1. Ge3Si3N8 (R3), +1.5% uniaxial strain along [0001]: PBE electron effective mass 0.33 electron masses